Calculated properties

Q: What does rev-vdW-DF2 give for HI adsorbed on Al/Co-terminated CoAl(110) precovered with 3.3 I per nm² (0.91 nm² cell)?
A: The d(I_ads–Co_surf), shortest is 2.54 Å and the intra-adsorbate I–H bond length is 1.69 Å.